Computed values

Compound	Space group	Theory	Remark	Result
Dy4Mg7Ge6	C2/m	DFT (r2SCAN)	4f moments left out	magnetic moment 0.00 μB/atom
B5AsP4	I-4	r2SCAN+rVV10	-	bulk modulus 166 GPa